DFT results

tetragonal CoSnF₆ (#87), no spin | vdW-DF-cx (remark: doubtful: it includes the strain energy of another functional's geometry) | energy relative to the ferromagnetic start: 776.1 meV per Co atom
Sc5Co4Sb (P4/mmm), no spin | MS-PBEl (remark: doubtful: it includes the strain energy of another functional's geometry) | energy relative to the ferromagnetic start: 78.04 meV per Co atom
NbAl2Co (I4/mmm), spins alternating (110) planes | rMS-RPBEl (remark: doubtful: it includes the strain energy of another functional's geometry) | energy relative to the ferromagnetic start: -135.1 meV per Co atom
trigonal RbCoBiCl₆ (#149), no spin | DFT-PBEsol | energy relative to the ferromagnetic start: 566.8 meV per Co atom
cubic TaCo₂ (#227), spins alternating (001) planes | DFT-r2SCAN (remark: doubtful: it includes the strain energy of another functional's geometry) | energy relative to the ferromagnetic start: 96.26 meV per Co atom
dhcp cobalt (#194), no spin | WC (remark: doubtful: it includes the strain energy of another functional's geometry) | energy relative to the ferromagnetic start: 162.8 meV per Co atom
rhombohedral Co₂AgAl₄ (#166), no spin | WC (remark: doubtful: it includes the strain energy of another functional's geometry) | energy relative to the ferromagnetic start: 19.06 meV per Co atom
monoclinic ordered LaCoSi₀.₅Ge₀.₅P (#11), spins alternating (010) planes | HISS (remark: doubtful: it includes the strain energy of another functional's geometry) | energy relative to the ferromagnetic start: 113.4 meV per Co atom
tetragonal Rb₂CoF₄ (#139), no spin | AM05 (remark: doubtful: it includes the strain energy of another functional's geometry) | energy relative to the ferromagnetic start: 706.0 meV per Co atom
tetragonal Pd₄Co₅ (#139), no spin | DFT-PBEsol (remark: doubtful) | energy relative to the ferromagnetic start: 416.2 meV per Co atom
rhombohedral BaCoC₂O₆ (#166), spins alternating (10-11) planes | r2SCAN+rVV10 (remark: doubtful: it includes the strain energy of another functional's geometry) | energy relative to the ferromagnetic start: -374.7 meV per Co atom
orthorhombic Sc₃HfCo₄ (#47), spins alternating (100) planes | GAM (remark: doubtful: it includes the strain energy of another functional's geometry) | energy relative to the ferromagnetic start: 27.24 meV per Co atom
tetragonal ScCoC (#131), no spin | r2SCAN-L (remark: doubtful: it includes the strain energy of another functional's geometry) | energy relative to the ferromagnetic start: 105.9 meV per Co atom
orthorhombic LaCo₂P (#65), no spin | GAM (remark: doubtful: it includes the strain energy of another functional's geometry) | energy relative to the ferromagnetic start: 7.86 meV per Co atom
Co3Pd2 (R-3m), spins alternating (11-20) planes | DFT-HSE06 (remark: doubtful: it includes the strain energy of another functional's geometry) | energy relative to the ferromagnetic start: 116.1 meV per Co atom
cubic Co₂AlSi (#225), spins alternating (110) planes | WC (remark: doubtful: it includes the strain energy of another functional's geometry) | energy relative to the ferromagnetic start: 35.53 meV per Co atom
tetragonal Hf₂CoIn (#123), spins alternating (001) planes | DFT-HSE06 (remark: doubtful: it includes the strain energy of another functional's geometry) | energy relative to the ferromagnetic start: 8.02 meV per Co atom
monoclinic Co₈BC₃ (#12), no spin | DFT-HSE06 (remark: doubtful: it includes the strain energy of another functional's geometry) | energy relative to the ferromagnetic start: 295.6 meV per Co atom
cubic CoPt₇ (#225), spins alternating (001) planes | DFT-r2SCAN (remark: doubtful) | energy relative to the ferromagnetic start: 170.5 meV per Co atom
Co6Ga5Ge (Cmmm), spins alternating (001) planes | OFR2 (remark: doubtful: it includes the strain energy of another functional's geometry) | energy relative to the ferromagnetic start: 0.10 meV per Co atom
orthorhombic BaCoBi₂ (#63), no spin | vdW-DF-cx (remark: doubtful: it includes the strain energy of another functional's geometry) | energy relative to the ferromagnetic start: -33.15 meV per Co atom
Ta3NbCo8Ga4 (Pm-3m), no spin | DFT-r2SCAN (remark: doubtful: it includes the strain energy of another functional's geometry) | energy relative to the ferromagnetic start: 323.7 meV per Co atom
monoclinic Co₄Pd₃ (#12), no spin | BEEF-vdW (remark: doubtful: it includes the strain energy of another functional's geometry) | energy relative to the ferromagnetic start: 432.0 meV per Co atom
Co4Si (I4/m), no spin | WC (remark: doubtful: it includes the strain energy of another functional's geometry) | energy relative to the ferromagnetic start: 2.68 meV per Co atom
cubic Ba₂CoPO₆ (#225), spins alternating (001) planes | DFT-PBEsol | energy relative to the ferromagnetic start: -206.7 meV per Co atom
orthorhombic K₂CoTe₂ (#72), no spin | BLYP (remark: doubtful: it includes the strain energy of another functional's geometry) | energy relative to the ferromagnetic start: 398.7 meV per Co atom
monoclinic CoPtBr₆ (#12), spins alternating (001) planes | DFT (LDA) (remark: doubtful: it includes the strain energy of another functional's geometry) | energy relative to the ferromagnetic start: -3.36 meV per Co atom
CoAl6 (R-3m), spins alternating (0001) planes | DFT-PBEsol (remark: doubtful: differences from other cells or methods may come from unequal k-meshes, smearings or other settings) | energy relative to the ferromagnetic start: 22.20 meV per Co atom
Ca2CoWO6 (P21/c), no spin | SOGGA (remark: doubtful: it includes the strain energy of another functional's geometry) | energy relative to the ferromagnetic start: 149.7 meV per Co atom
orthorhombic CdCoF₅ (#71), spins alternating (001) planes | SCAN (remark: doubtful: it includes the strain energy of another functional's geometry) | energy relative to the ferromagnetic start: -11.29 meV per Co atom
trigonal Co₆N (#162), spins alternating (0001) planes | vdW-DF-C09 (remark: doubtful: it includes the strain energy of another functional's geometry) | energy relative to the ferromagnetic start: 109.0 meV per Co atom
Co7Al2 (P-3m1), no spin | DFT (LDA) (remark: doubtful: it includes the strain energy of another functional's geometry) | energy relative to the ferromagnetic start: 140.8 meV per Co atom